First-principles data

PbSnPo2 (space group R-3m); r2SCAN; mean atomic volume: 35.8 Å³ per atom
cubic Cr23C6 (space group Fm-3m, No. 225), cadmium substituting for chromium (Cd_Cr) (4-fold site), on 1 of 23 sublattice sites; r2SCAN; lattice constant a: 10.56 Å; average nearest-neighbor distance at the 4-coordinate dopant site: 2.683 Å; per-atom volume change ΔV/V0: 2.316 %
WMoSe3Te (space group P-6m2); r²SCAN+rVV10; lattice constant a: 3.356 Å; c: 26.84 Å
monoclinic Cd3Zn3S2Te4 (space group Pm, No. 6); PET-OMAD-S (machine-learned potential); isotropic shear modulus μ (Hill approximation): 18.47 GPa; VRH Young's modulus: 49.18 GPa; maximum zone-centre vibrational frequency of the computational cell: 295.4 1/cm; Poisson's ratio νH in the Hill approximation: 0.331; longitudinal acoustic velocity (polycrystalline average): 3.635 km/s; polycrystalline shear wave velocity: 1.827 km/s
monoclinic Ga5Al3As2Sb6 (space group Pm, No. 6), neutral antimony-on-gallium antisite defect (Sb_Ga) (site 5 of 5), 32-site supercell, all Δμ = 0 relative to the elemental phases; SOGGA (remark: doubtful); energy of formation: 1.28 eV
tavorite LiFeSO4F (space group P-1), Nb substituting for S, 1 in 4; r2SCAN (remark: doubtful); net spin magnetisation per cell: 0.159 Bohr magnetons; largest local spin magnetic moment μ_spin: 3.688 Bohr magnetons
trigonal Rh2Al2Si (space group P-3m1, No. 164); MS0; density of states within about 0.4 eV of the Fermi energy: 0.385 states/eV per atom
tetragonal In4BiTe3 (space group I4/mmm, No. 139), iodine substituting for tellurium (I_Te) (site 1 of 2), on 1 of 12 sublattice sites; r2SCAN; lattice constant a: 6.270 Å; c: 12.50 Å; average nearest-neighbor distance at the 6-coordinate dopant site: 3.259 Å; per-atom volume change ΔV/V0: 1.390 %
monoclinic K2Li2PbO4 (space group C2/m, No. 12), neutral potassium-site vacancy (V_K), 27-site supercell, all Δμ = 0 relative to the elemental phases; r2SCAN; energy of formation: 3.78 eV
rhombohedral PbSnRu2O6 (space group R3, No. 146), vanadium substituting for ruthenium (site 1 of 2), on 1 of 6 sublattice sites; r²SCAN+rVV10; density of states within about 0.4 eV of the Fermi energy: 0.376 states/eV per atom; spin polarization near the Fermi level: -72.91 %; net spin magnetisation per cell: 4.994 Bohr magnetons; largest local spin magnetic moment μ_spin: 0.853 Bohr magnetons
monoclinic LuHOSe (space group P21/m, No. 11), (100) slab, 10.1 Å slab; PBEsol; CBM depth below vacuum: 2.99 eV
orthorhombic Ta3W2Mo (space group Cmmm, No. 65), neutral molybdenum-on-tantalum antisite defect (Mo_Ta) (next to 2 Mo and 6 W), 36-site supercell, all Δμ = 0 relative to the elemental phases; PBEsol; energy of formation: 0.01 eV
monoclinic YZr5N6 (space group C2/m, No. 12), neutral zirconium-site vacancy (V_Zr) (site 3 of 3), 36-site supercell, all Δμ = 0 relative to the elemental phases; PBEsol; energy of formation: 3.74 eV
hexagonal Nb4AlSiC2 (space group P-6m2, No. 187), arsenic substituting for silicon (As_Si), on 1 of 4 sublattice sites; BEEF-vdW; density of states within about 0.4 eV of the Fermi energy: 0.379 states/eV per atom
L21 TaCo2Al, palladium substituting for tantalum (Pd_Ta), on 1 of 8 sublattice sites; SOGGA11; density of states within about 0.4 eV of the Fermi energy: 0.753 states/eV per atom; spin polarization near the Fermi level: 2.94 %; net spin magnetisation per cell: 10.12 Bohr magnetons; largest local spin magnetic moment μ_spin: 0.656 Bohr magnetons
orthorhombic Rb4O8I3Cl (space group Imm2, No. 44); HSE06; excess enthalpy over a mechanical mixture of Cmcm RbO2Cl and Cmcm RbO2I: 7.923 meV/atom
VPt (space group P4/mmm), (110) surface, 13.2 Å film; LDA (VWN); density of states within about 0.2 eV of the Fermi energy: 1.016 states/eV per atom
cubic SiN2 (space group Pa-3, No. 205), tin substituting for silicon (Sn_Si), on 1 of 16 sublattice sites; r²SCAN+rVV10; substitution energy E_sub: 4.78 eV
orthorhombic La4PtPd3 (space group Pmm2, No. 25), neutral palladium-on-platinum antisite defect (Pd_Pt), calculated in a cell of 32 atoms; r2SCAN; density of states within about 0.4 eV of the Fermi energy: 0.750 states/eV per atom
CdHg2ZnTe4 (space group Cm); r2SCAN; mean atomic volume: 33.7 Å³ per atom
hexagonal platinum ditelluride (space group P63mc, No. 186), ultrathin sheet, 3-layer slab; SG4; density of states within about 0.2 eV of the Fermi energy: 0.282 states/eV per atom
orthorhombic ordered Si0.5Ge0.125Sn0.375 (space group Pmm2, No. 25), gallium substituting for silicon (Ga_Si) (site 3 of 3), on 1 of 16 sublattice sites; MACE-MPA-0 (machine-learned potential); substitution energy E_sub: -0.10 eV
hexagonal Zr6CuBi2 (space group P-62m, No. 189), lead substituting for bismuth (Pb_Bi), 16.7% Pb doping; r2SCAN; density of states within about 0.4 eV of the Fermi energy: 0.805 states/eV per atom
Pd2SeS3 (space group P21), (100) surface, 17.3 Å film; HSE06; CBM depth below vacuum: 4.29 eV